| Crystal | Space group | System | Functional | Remark | Result |
|---|---|---|---|---|---|
| bixbyite In2O3 | - | interstitial B, charge state +3, free-carrier scattering neglected | HSE06 (partly with r2SCAN force constants) + T-matrix and Boltzmann transport | the same calculation in r2SCAN missed its lab check on dopants that give free carriers; the defect's scattering is probably a little low | lattice thermal conductivity κL (300 K, 1e17 defects/cm³) 12.8 W/mK; κ_lat(300 K) at a defect concentration of 1×10¹⁸ cm⁻³ 12.7 W/mK; κL at 300 K with 1 × 10¹⁹ defects/cm³ 12.2 W/mK; lattice thermal conductivity at 300 K for a defect concentration of 1 × 10²⁰ cm⁻³ 9.45 W/mK |
| beta-Si3N4 | #176 | H-for-N substitution, +2 charged defects on the threefold-axis N site (2c), phonon scattering by free carriers not included, mean over crystal directions | PBEsol (partly with r2SCAN force constants) + T-matrix and Boltzmann transport | the same calculation in r2SCAN missed its lab check on dopants that give free carriers; the defect's scattering is probably a little low; this method makes the pure crystal's conductivity far too high; rough, as a distortion around the defect is nearly unstable | lattice thermal conductivity κL (300 K, 1e17 defects/cm³) 163 W/mK; κ_lat(300 K) at a defect concentration of 1×10¹⁸ cm⁻³ 160 W/mK; κL at 300 K with 1 × 10¹⁹ defects/cm³ 140 W/mK; lattice thermal conductivity at 300 K for a defect concentration of 1 × 10²⁰ cm⁻³ 79.7 W/mK; phonon heat conductivity for 1 × 10²¹ defects per cubic centimeter at 300 K 30.5 W/mK |
| rutile SnO2 | #136 | interstitial H, defects of charge +1 at 1 × 10²⁰ cm⁻³, no scattering by free electrons or holes | HSE06 (partly with r2SCAN force constants) + T-matrix and Boltzmann transport | the same calculation in r2SCAN missed its lab check on dopants that give free carriers; the defect's scattering is probably a little low | κ_lat perpendicular to c at 300 K 36.8 W/mK; c-axis lattice thermal conductivity κL at 300 K 54.3 W/mK |
| c-BN | - | Na-for-B substitution, defects of charge -2 at 1 × 10²⁰ cm⁻³, no scattering by free electrons or holes | PBEsol (partly with r2SCAN force constants) + T-matrix and Boltzmann transport | the same calculation in r2SCAN missed its lab check on dopants that give free carriers; the defect's scattering is probably a little low | κL (300 K, boundary MFP 20 nm) 55.2 W/mK; κL (300 K, boundary MFP 100 nm) 128 W/mK; κL (300 K, boundary MFP 1000 nm) 218 W/mK |
| c-BP | - | La-for-B substitution, uncharged defect, lanthanum relaxed away from the ideal site | HSE06 (partly with r2SCAN force constants) + T-matrix and Boltzmann transport | the same calculation in r2SCAN missed its lab check; rough, as it's largely extrapolated to long waves; from a small supercell, whose images affect the defect strongly; rough, as an atom is too loosely held to be harmonic; the force constants are rough | phonon heat conductivity for 1 × 10²¹ defects per cubic centimeter at 300 K 20.5 W/mK |
| w-AlN | - | Gd-for-Al substitution, neutral charge state, defect density 1×10²⁰ cm⁻³ | HSE06 (partly with r2SCAN force constants) + T-matrix and Boltzmann transport | the same calculation in r2SCAN missed its lab check | κ_lat perpendicular to c at 300 K 112 W/mK; c-axis lattice thermal conductivity κL at 300 K 116 W/mK |
| 4H-SiC | - | Ir-for-C substitution, 4H polytype, quasicubic carbon site, +1 charge state, without phonon-electron scattering, orientational average | HSE06 (partly with r2SCAN force constants) + T-matrix and Boltzmann transport | the same calculation in r2SCAN missed its lab check on dopants that give free carriers; the defect's scattering is probably a little low; from a small supercell, whose images affect the defect strongly | lattice thermal conductivity κL (300 K, 1e17 defects/cm³) 466 W/mK; κ_lat(300 K) at a defect concentration of 1×10¹⁸ cm⁻³ 436 W/mK; κL at 300 K with 1 × 10¹⁹ defects/cm³ 333 W/mK; lattice thermal conductivity at 300 K for a defect concentration of 1 × 10²⁰ cm⁻³ 138 W/mK |
| ZnInGaO4 | #160 | As-for-Zn substitution, ordered cell, q = +1, no phonon-electron scattering, isotropic average | PBEsol (partly with r2SCAN force constants) + T-matrix and Boltzmann transport | the same calculation in r2SCAN missed its lab check on dopants that give free carriers; the defect's scattering is probably a little low; the real, disordered material conducts heat much less well; rough, as it relaxed to another structure than r2SCAN's; that move may be an artifact of one k-point | lattice thermal conductivity κL (300 K, 1e17 defects/cm³) 23.2 W/mK; κ_lat(300 K) at a defect concentration of 1×10¹⁸ cm⁻³ 22.9 W/mK; κL at 300 K with 1 × 10¹⁹ defects/cm³ 20.7 W/mK; lattice thermal conductivity at 300 K for a defect concentration of 1 × 10²⁰ cm⁻³ 14.1 W/mK; phonon heat conductivity for 1 × 10²¹ defects per cubic centimeter at 300 K 6.32 W/mK |
| diamond (C) | - | substitutional B, charge-neutral, 1 unpaired spin | HSE06 (partly with r2SCAN force constants) + T-matrix and Boltzmann transport | the same calculation in r2SCAN missed its lab check; leaves out scattering by the defect's spin or reorientation; the change in the bonds probably reaches beyond the atoms calculated; rough, as its electronic state depends on the k-points; the force constants are rough | lattice thermal conductivity κL (300 K, 1e17 defects/cm³) 2610 W/mK; κ_lat(300 K) at a defect concentration of 1×10¹⁸ cm⁻³ 2580 W/mK; κL at 300 K with 1 × 10¹⁹ defects/cm³ 2310 W/mK; lattice thermal conductivity at 300 K for a defect concentration of 1 × 10²⁰ cm⁻³ 1410 W/mK; phonon heat conductivity for 1 × 10²¹ defects per cubic centimeter at 300 K 536 W/mK |
| alpha-Ga2O3 | R-3c | Hf on Ga's site, charge +1, no free-carrier scattering, 1e20 defects/cm³, averaged over directions | PBEsol (partly with r2SCAN force constants) + T-matrix and Boltzmann transport | the same calculation in r2SCAN missed its lab check on dopants that give free carriers | LTC at 300 K with the defect modelled solely by its mass difference ΔM 13.3 W/mK |
| zinc-blende GaP | F-43m | Si on P's site, charge -1, no free-carrier scattering | HSE06 (partly with r2SCAN force constants) + T-matrix and Boltzmann transport | the same calculation in r2SCAN missed its lab check on dopants that give free carriers; the defect's scattering is probably a little low | lattice thermal conductivity κL (300 K, 1e17 defects/cm³) 114 W/mK; κ_lat(300 K) at a defect concentration of 1×10¹⁸ cm⁻³ 114 W/mK; κL at 300 K with 1 × 10¹⁹ defects/cm³ 112 W/mK; lattice thermal conductivity at 300 K for a defect concentration of 1 × 10²⁰ cm⁻³ 97.2 W/mK; phonon heat conductivity for 1 × 10²¹ defects per cubic centimeter at 300 K 57.2 W/mK |
| zinc-blende BAs | - | N-for-As substitution, defect charge -1, spin moment 1 μB, off-site N configuration, scattering by free carriers excluded | PBEsol (partly with r2SCAN force constants) + T-matrix and Boltzmann transport | the same calculation in r2SCAN missed its lab check on dopants that give free carriers; leaves out scattering by the defect's spin or reorientation; from a small supercell, whose images affect the defect strongly | lattice thermal conductivity κL (300 K, 1e17 defects/cm³) 1230 W/mK; κ_lat(300 K) at a defect concentration of 1×10¹⁸ cm⁻³ 1060 W/mK; κL at 300 K with 1 × 10¹⁹ defects/cm³ 488 W/mK; lattice thermal conductivity at 300 K for a defect concentration of 1 × 10²⁰ cm⁻³ 138 W/mK; phonon heat conductivity for 1 × 10²¹ defects per cubic centimeter at 300 K 47.3 W/mK |
| baddeleyite (ZrO2) | - | V_Zr, charge state -4, free-carrier scattering neglected, directionally averaged | r2SCAN + T-matrix and Boltzmann transport | this method missed its lab check on dopants that give free carriers; the defect's scattering is probably a little low; the change in the bonds probably reaches beyond the atoms calculated; the host's anharmonic force constants fit less well than usual; a lower structure may have been missed; this charge state may not be the stable one | lattice thermal conductivity κL (300 K, 1e17 defects/cm³) 10.8 W/mK; κ_lat(300 K) at a defect concentration of 1×10¹⁸ cm⁻³ 10.7 W/mK; κL at 300 K with 1 × 10¹⁹ defects/cm³ 10.1 W/mK; lattice thermal conductivity at 300 K for a defect concentration of 1 × 10²⁰ cm⁻³ 7.13 W/mK; phonon heat conductivity for 1 × 10²¹ defects per cubic centimeter at 300 K 3.21 W/mK |
| zinc-blende GaSb | #216 | B-for-Sb substitution, defects of charge -2 at 1 × 10²⁰ cm⁻³, no scattering by free electrons or holes | r2SCAN + T-matrix and Boltzmann transport | this method missed its lab check on dopants that give free carriers; the defect's scattering is probably a little low | phonon thermal conductivity at 300 K with defect-induced force-constant changes but no mass difference 27.2 W/mK |
| zinc-blende GaAs | F-43m | Ba on Ga's site, charge -1, Ba relaxed off the site, no free-carrier scattering, 1e20 defects/cm³ | PBEsol (partly with r2SCAN force constants) + T-matrix and Boltzmann transport | the same calculation in r2SCAN missed its lab check on dopants that give free carriers; from a small supercell, whose images affect the defect strongly; rough, as an atom is too loosely held to be harmonic | LTC at 300 K with the defect modelled solely by its mass difference ΔM 27.6 W/mK |
| monoclinic HfO2 | #14 | Y-for-Hf substitution, -1 charge state, 1 × 10²⁰ defects per cm³, excluding scattering by free carriers, isotropic average | PBEsol (partly with r2SCAN force constants) + T-matrix and Boltzmann transport | the same calculation in r2SCAN missed its lab check on dopants that give free carriers; the defect's scattering is probably a little low; the host's anharmonic force constants fit less well than usual | phonon thermal conductivity at 300 K with defect-induced force-constant changes but no mass difference 12.6 W/mK |
| zinc-blende Ge0.5Si0.5 | - | Fe-for-Ge substitution, ordered cell, neutral defect density 1e20 cm⁻³ | r2SCAN + T-matrix and Boltzmann transport | this method missed its lab check; the real, disordered material conducts heat much less well | LTC at 300 K with the defect modelled solely by its mass difference ΔM 118 W/mK; phonon thermal conductivity at 300 K with defect-induced force-constant changes but no mass difference 86.9 W/mK |
| B4 ZnO | - | Y-for-Zn substitution, defects of charge +1 at 1 × 10²⁰ cm⁻³, no scattering by free electrons or holes | PBEsol (partly with r2SCAN force constants) + T-matrix and Boltzmann transport | the same calculation in r2SCAN missed its lab check on dopants that give free carriers; the defect's scattering is probably a little low | κ_lat perpendicular to c at 300 K 31.6 W/mK; c-axis lattice thermal conductivity κL at 300 K 30.6 W/mK |
| periclase (MgO) | - | Co-for-Mg substitution, defects of charge +1 at 1 × 10²⁰ cm⁻³, no scattering by free electrons or holes | PBEsol (partly with r2SCAN force constants) + T-matrix and Boltzmann transport | the same calculation in r2SCAN missed its lab check on dopants that give free carriers; the defect's scattering is probably a little low | phonon thermal conductivity at 300 K with defect-induced force-constant changes but no mass difference 48.4 W/mK |
| sapphire (Al2O3) | - | Ge-for-Al substitution, +1 charge state, 1 × 10²⁰ defects per cm³, excluding scattering by free carriers, isotropic average | PBEsol (partly with r2SCAN force constants) + T-matrix and Boltzmann transport | the same calculation in r2SCAN missed its lab check on dopants that give free carriers; the defect's scattering is probably a little low | phonon thermal conductivity at 300 K with defect-induced force-constant changes but no mass difference 35.6 W/mK |
| diamond-cubic Ge | - | substitutional Sb, defects of charge +1 at 1 × 10²⁰ cm⁻³, no scattering by free electrons or holes | r2SCAN + T-matrix and Boltzmann transport | this method missed its lab check on dopants that give free carriers | κL (300 K, boundary MFP 20 nm) 7.64 W/mK; κL (300 K, boundary MFP 100 nm) 16.1 W/mK; κL (300 K, boundary MFP 1000 nm) 29.0 W/mK |
| c-Si | - | substitutional Sb, charge state +1, free-carrier scattering neglected | HSE06 (partly with r2SCAN force constants) + T-matrix and Boltzmann transport | the same calculation in r2SCAN missed its lab check on dopants that give free carriers | lattice thermal conductivity κL (300 K, 1e17 defects/cm³) 173 W/mK; κ_lat(300 K) at a defect concentration of 1×10¹⁸ cm⁻³ 167 W/mK; κL at 300 K with 1 × 10¹⁹ defects/cm³ 139 W/mK; lattice thermal conductivity at 300 K for a defect concentration of 1 × 10²⁰ cm⁻³ 78.6 W/mK; phonon heat conductivity for 1 × 10²¹ defects per cubic centimeter at 300 K 26.7 W/mK |
| hexagonal GaN | - | Sc-for-Ga substitution, neutral charge state, defect density 1×10²⁰ cm⁻³ | PBEsol (partly with r2SCAN force constants) + T-matrix and Boltzmann transport | the same calculation in r2SCAN missed its lab check; from a small supercell, whose images affect the defect strongly | κ_lat perpendicular to c at 300 K 167 W/mK; c-axis lattice thermal conductivity κL at 300 K 159 W/mK |
| zinc-blende AlAs | F-43m | Cu on Al's site, charge -2, no free-carrier scattering, 1e20 defects/cm³ | HSE06 (partly with r2SCAN force constants) + T-matrix and Boltzmann transport | the same calculation in r2SCAN missed its lab check on dopants that give free carriers | LTC at 300 K with the defect modelled solely by its mass difference ΔM 68.7 W/mK |